{"compound": "amorphous HfO2 surface with an OH density of 6.7 nm⁻²", "system": "reaction O-H* + ZnEt2 → O-ZnEt* + C2H6 (ZnEt2 = diethylzinc) at a full inhibitor layer of (dimethylamino)trimethylsilane (bound by SiMe3(NMe2) + H* → SiC3H9* + C2H7N; 2.5 per nm²), less one molecule per cell,, cell footprint 1.19 nm²", "method": "HSE06-D3(BJ)//r2SCAN+rVV10", "remark": "not checked against measurements; one patch of a glass that a learned potential made", "saddle-point energy relative to the isolated reactants [eV]": -0.77, "surface reaction barrier starting from the adsorbed state [eV]": 0.36, "transition-state energy difference between the inhibited and uninhibited surfaces (inhibited − uninhibited, each at its best site) [eV]": -0.32, "final-state energy with products adsorbed, relative to reactants at infinite separation [eV]": -2.32, "reaction energy from the separated reactants to the separated products [eV]": -1.91}
{"compound": "bare Ru(0001)", "system": "reaction TiI4 → TiI3* + I* at a full inhibitor layer of aniline (bound by aniline → C6H6N* + ½ H2; 1.9 per nm²), 1.57 nm² cell", "method": "r2SCAN+rVV10", "remark": "not checked against measurements; other bonds change too; the inhibitors move aside, over an unknown barrier", "final-state energy with products adsorbed, relative to reactants at infinite separation [eV]": -4.72}
{"compound": "W(110) (clean surface)", "system": "reaction [C6H13F3NSi]* + Hf(NMe2)4 → NMe2* + [C6H13F3NSi]Hf(NMe2)3* (Hf(NMe2)4 = tetrakis(dimethylamido)hafnium) at a full inhibitor layer of (dimethylamino)dimethyl(3,3,3-trifluoropropyl)silane (bound by SiMe2(C2H4CF3)(NMe2) → SiC6H13NF3* + CH3*; 1.3 per nm²), lateral cell area 1.48 nm², under 10 Pa of gas", "method": "transition-state theory on optB88-vdW//r2SCAN+rVV10", "remark": "not checked against measurements; an unconfirmed saddle; other bonds change too; the reference layer relaxed to a lower form; with estimated vibrations", "common logarithm of the net per-site reaction rate in s⁻¹ at 150 °C, competition from other reactions ignored": -22.1, "common logarithm of the net per-site reaction rate in s⁻¹ at 250 °C, competition from other reactions ignored": -18.9, "common logarithm of the net per-site reaction rate in s⁻¹ at 350 °C, competition from other reactions ignored": -16.9}
{"compound": "bare TiN(100)", "system": "inhibitor layer of octylphosphonic acid (bound by OctPO3H2 → PC8H18O3* + ½ H2), 1.78 nm² cell", "method": "RPBE//r2SCAN+rVV10", "remark": "r2SCAN+rVV10 missed its lab check on layers' densities and losses; its electronic state is in doubt; the layer may not be full", "coverage at saturation, defined by site exhaustion or by further molecules gaining over 2.0 eV less than the first [molecules per nm²]": 5.0}
{"compound": "β-Si3N4(0001) with 6.0 OH and 6.0 NH per nm², carrying the product of Mo(cht)(CO)3 → Mo(cht)(CO)2* + CO", "system": "reaction Mo(cht)(CO)2* + H2 → Mo(cht)(CO)(H2)* + CO, cell footprint 1.50 nm²", "method": "HSE06-D3(BJ)//r2SCAN+rVV10", "remark": "not checked against measurements; the precursor's own reaction is doubtful; the slab has a lower form", "final-state energy with products adsorbed, relative to reactants at infinite separation [eV]": 1.26, "reaction energy from the separated reactants to the separated products [eV]": 1.30, "gaseous product desorption energy [eV]": 0.03}
{"compound": "Rh(111) (clean surface)", "system": "reaction [C4H9S]* + MoO2Cl2 → Cl* + [C4H9S]MoO2Cl at a full inhibitor layer of butanethiol (bound by BuSH → C4H9S* + ½ H2; 7.0 per nm²), less one molecule per cell,, cell footprint 0.99 nm²", "method": "r2SCAN+rVV10", "remark": "not checked against measurements; from a constrained structure, not a true saddle; r2SCAN+rVV10's magnetism here may be an artefact; the reference layer relaxed to a lower form; the top may be a constrained point on the way into the layer", "saddle-point energy relative to the isolated reactants [eV]": 0.89}
{"compound": "Cu(111) (clean surface)", "system": "dimethylbis(methylcyclopentadienyl)hafnium adsorbed on a full inhibitor layer of butanethiol (bound by BuSH → C4H9S* + ½ H2; 6.1 per nm²), cell footprint 1.48 nm²", "method": "r2SCAN+rVV10", "remark": "not checked against measurements", "E_ads of the molecule (negative = bound) [eV]": -0.46}
{"compound": "amorphous Al2O3 surface with an OH density of 7.2 nm⁻²", "system": "reaction [C7H5O2]* + MoCl5 → Cl* + [C7H5O2]MoCl4* at a full inhibitor layer of benzoic acid (bound by PhCOOH + OH* → C7H5O2* + H2O; 4.5 per nm²), less one molecule per cell,, lateral cell area 1.11 nm², under 10 Pa of gas", "method": "transition-state theory on optB88-vdW//r2SCAN+rVV10", "remark": "not checked against measurements; from a constrained structure, not a true saddle; one patch of a glass that a learned potential made; the slab has a lower form; with estimated vibrations", "log10 of the forward rate constant from the adsorbed state (s⁻¹) at 400 °C": -3.7}
{"compound": "clean (110) surface of NiAl", "system": "MoO2Cl2 adsorbed on a full inhibitor layer of butanethiol (bound by BuSH → C4H9S* + ½ H2; 6.5 per nm²), less one molecule per cell,, cell footprint 0.92 nm²", "method": "transition-state theory on optB88-vdW//r2SCAN+rVV10", "remark": "not checked against measurements; it binds more strongly between the inhibitors; the adsorbed precursor is ionized, so this holds only at about one per cell; the reference layer relaxed to a lower form; with estimated vibrations", "E_a(molecular desorption, 400 °C) in the Arrhenius rate law [eV]": 0.84, "log10 of the rate constant for non-dissociative desorption in s⁻¹ at 250 °C": 8.3, "log10 of the rate constant for non-dissociative desorption in s⁻¹ at 400 °C": 10.2, "log10 of the rate constant for non-dissociative desorption in s⁻¹ at 550 °C": 11.3}
{"compound": "(2×1)-reconstructed Si0.5Ge0.5(100) with each dimer atom capped by one H", "system": "reaction Ge-H* + RuCp2 → Ge-Ru(C5H5)* + CpH (RuCp2 = bis(cyclopentadienyl)ruthenium), lateral cell area 1.22 nm², under 10 Pa of gas", "method": "transition-state theory on optB88-vdW//r2SCAN+rVV10", "remark": "r2SCAN+rVV10 missed its lab check on sticking probabilities; one random arrangement of the alloy; with estimated vibrations", "common logarithm of the net per-site reaction rate in s⁻¹ at 150 °C, competition from other reactions ignored": -16.5, "common logarithm of the net per-site reaction rate in s⁻¹ at 250 °C, competition from other reactions ignored": -12.4, "common logarithm of the net per-site reaction rate in s⁻¹ at 350 °C, competition from other reactions ignored": -9.7, "common logarithm of the net per-site reaction rate in s⁻¹ at 450 °C, competition from other reactions ignored": -7.7}
{"compound": "Ru(0001) surface covered by disordered RuO2 with 3.8 OH/nm² (Ru native-oxide model)", "system": "reaction Ru(EtCp)2 → C14H17Ru* + H* (by C-H scission, and then H2O leaves to the gas; Ru(EtCp)2 = bis(ethylcyclopentadienyl)ruthenium) at a full inhibitor layer of pyridine (bound by pyridine → pyridine*; 1.9 per nm²), lateral cell area 1.57 nm², under 10 Pa of gas", "method": "transition-state theory on optB88-vdW//r2SCAN+rVV10", "remark": "not checked against measurements; its electronic state is in doubt; one patch of a glass that a learned potential made; the reference layer relaxed to a lower form; with estimated vibrations", "common logarithm of the net per-site reaction rate in s⁻¹ at 150 °C, competition from other reactions ignored": -3.8, "common logarithm of the net per-site reaction rate in s⁻¹ at 250 °C, competition from other reactions ignored": -2.4, "common logarithm of the net per-site reaction rate in s⁻¹ at 350 °C, competition from other reactions ignored": -2.2}
{"compound": "wurtzite CoO(0001) with 5.7 bridging OH per nm² (a model of cobalt's native oxide), carrying the product of O-H* + Mo(NtBu)2(NMe2)2 → O-Mo(NtBu)2(NMe2)* + HNMe2", "system": "H2 adsorbed, cell footprint 1.40 nm²", "method": "r2SCAN+rVV10", "remark": "the reference surface relaxed to a lower form", "shortest distance from the molecule's H to the surface's Mo [Å]": 3.40, "net charge of the adsorbed molecule by Bader charge analysis [e]": -0.01}
{"compound": "amorphous SiO2 surface with an OH density of 4.1 nm⁻²", "system": "reaction [C6H5O]* + Ru(EtCp)2 → EtCp* + [C6H5O]Ru(EtCp) (Ru(EtCp)2 = bis(ethylcyclopentadienyl)ruthenium) at a full inhibitor layer of phenol (bound by phenol + OH* → C6H5O* + H2O; 4.1 per nm²), lateral cell area 1.45 nm², under 10 Pa of gas", "method": "transition-state theory on ωB97M-V//r2SCAN+rVV10", "remark": "not checked against measurements; from a constrained structure, not a true saddle; one patch of a glass that a learned potential made; the slab has a lower form; with estimated vibrations", "activation energy of the reaction from the adsorbed state, from the local Arrhenius slope at 250 °C [eV]": 5.75, "log10 of the forward rate constant from the adsorbed state (s⁻¹) at 250 °C": -44.4, "log10 of the reaction probability at 250 °C": -53.3}
{"compound": "clean CoSi2(111) whose top three atomic planes are Si, Co and Si, in that order", "system": "reaction MoCl5 → MoCl4* + Cl*, cell footprint 1.10 nm²", "method": "RPBE//r2SCAN+rVV10", "remark": "r2SCAN+rVV10 missed its lab check on barriers", "saddle-point energy relative to the isolated reactants [eV]": -0.75}
{"compound": "bare tetragonal W2N(001), of the β-Mo2N type", "system": "reaction Ru(EtCp)2 → C14H17Ru* + H* (by C-H scission, on the surface's metal atoms; Ru(EtCp)2 = bis(ethylcyclopentadienyl)ruthenium) at a full inhibitor layer of (dimethylamino)trimethylsilane (bound by SiMe3(NMe2) → SiC5H14N* + ½ H2; 2.0 per nm²), 1.46 nm² cell, gas at 10 Pa", "method": "transition-state theory on optB88-vdW//r2SCAN+rVV10", "remark": "not checked against measurements; its electronic state is in doubt; the slab has a lower form; the top may be a constrained point on the way into the layer; with estimated vibrations", "activation energy of the reaction from the adsorbed state, from the local Arrhenius slope at 250 °C [eV]": 1.49, "log10 of the forward rate constant from the adsorbed state (s⁻¹) at 250 °C": -2.6, "log10 of the back-reaction rate constant in s⁻¹ at 250 °C": 9.3, "log10 of the reaction probability at 250 °C": -9.9}
{"compound": "amorphous MoO3 with an OH density of 4.1 nm⁻², as a model of native Mo oxide", "system": "reaction C4H10O3P* + H2 → BuPO3H2 + H* at a full inhibitor layer of butylphosphonic acid (bound by BuPO3H2 + OH* → PC4H10O3* + H2O; 3.4 per nm²), lateral cell area 1.46 nm², under 10 Pa of gas", "method": "transition-state theory on HSE06-D3(BJ)//r2SCAN+rVV10", "remark": "r2SCAN+rVV10 missed its lab check on layers' densities and losses; an upper limit; from a constrained structure, not a true saddle; one patch of a glass that a learned potential made; the reference surface relaxed to a lower form; with estimated vibrations", "activation energy of the reaction from the adsorbed state, from the local Arrhenius slope at 250 °C [eV]": 1.32, "log10 of the forward rate constant from the adsorbed state (s⁻¹) at 250 °C": -1.1, "log10 of the reaction probability at 250 °C": -13.9}
{"compound": "La2O3(0001) (hexagonal, hydroxylated, 10.0 OH/nm²)", "system": "reaction Ru(tmm)(CO)3 → RuC7H6O3* (in which the surface's O-H bond parts; Ru(tmm)(CO)3 = tricarbonyl(trimethylenemethane)ruthenium), lateral cell area 1.20 nm², under 10 Pa of gas", "method": "transition-state theory on optB88-vdW//r2SCAN+rVV10", "remark": "r2SCAN+rVV10 missed its lab check on sticking probabilities; includes a rearrangement of the surface; the slab has a lower form; the surface has many forms, and lower ones may exist", "activation energy of the reaction from the adsorbed state, from the local Arrhenius slope at 250 °C [eV]": 0.55, "log10 of the forward rate constant from the adsorbed state (s⁻¹) at 250 °C": 6.5, "log10(r_fwd / s⁻¹) per site at 250 °C, reverse reaction neglected": 0.2}